{"compound": "Au13Cu3", "space_group": "Amm2", "system": "neutral Au vacancy (site 5 of 7), 32-atom cell, Au-rich", "method": "r2SCAN", "defect formation energy [eV]": 0.7}
{"compound": "ordered Cd0.5Hg0.5Se0.75Te0.25", "space_group": "P3m1", "system": "neutral mercury vacancy defect (next to 4 Se), 32-atom cell, μi = μi(pure element)", "method": "HSE06", "remark": "doubtful: it includes the strain energy of another functional's geometry", "defect formation energy [eV]": 2.9}
{"compound": "CaIn2SnTe4", "space_group": "P2/m", "system": "neutral tin self-interstitial, 32-atom cell, μi = μi(pure element)", "method": "r2SCAN+SOC", "remark": "doubtful: it includes the strain energy of another functional's geometry", "defect formation energy [eV]": 1.2}
{"compound": "Hf2Au8Zn", "space_group": "C2/m", "system": "neutral antisite gold on the hafnium sublattice, 33-atom cell, μi = μi(pure element)", "method": "r2SCAN+SOC", "remark": "doubtful: it includes the strain energy of another functional's geometry", "defect formation energy [eV]": 2.2}
{"compound": "La3RhPt2In3", "space_group": "P31m", "system": "neutral In vacancy, 27-atom cell, from the pure elements", "method": "PET-OMat-S (machine-learned potential)", "defect formation energy [eV]": 1.5}
{"compound": "In6GaPAs6", "space_group": "Imm2", "system": "neutral arsenic vacancy defect (site 6 of 6), 28-atom cell, μi = μi(pure element)", "method": "HSE06", "remark": "doubtful: it includes the strain energy of another functional's geometry", "defect formation energy [eV]": 2.7}
{"compound": "Ti6FeIn2", "space_group": "P-62m", "system": "neutral titanium vacancy defect (13-fold site), 27-atom cell, μi = μi(pure element)", "method": "SevenNet-0 (machine-learned potential)", "defect formation energy [eV]": 1.3}
{"compound": "MgHg3Zn2S6", "space_group": "Cm", "system": "neutral antisite mercury on the zinc sublattice (site 2 of 2), 36-atom cell, μi = μi(pure element)", "method": "HSE06", "defect formation energy [eV]": 1.4}
{"compound": "Pb3SnS3Se", "space_group": "Cm", "system": "neutral Se-on-Sn antisite (next to 3 S and 3 Se), 48-atom cell, from the pure elements", "method": "optB86b-vdW", "remark": "doubtful: it includes the strain energy of another functional's geometry", "defect formation energy [eV]": 2.0}
{"compound": "ZnGeN2", "space_group": "R3m", "system": "neutral germanium vacancy defect, 28-atom cell, μi = μi(pure element)", "method": "PET-OMat-S (machine-learned potential)", "defect formation energy [eV]": 4.6}
{"compound": "In3Ga2Al2P7", "space_group": "R3m", "system": "neutral In-on-Ga antisite (site 2 of 2), 42-atom cell, from the pure elements", "method": "r2SCAN+D3(BJ)-ATM", "remark": "doubtful: it includes the strain energy of another functional's geometry", "defect formation energy [eV]": 0.2}
{"compound": "YScN2", "space_group": "C2/m", "system": "neutral yttrium self-interstitial, 32-atom cell, μi = μi(pure element)", "method": "r2SCAN", "remark": "doubtful", "defect formation energy [eV]": 7.9}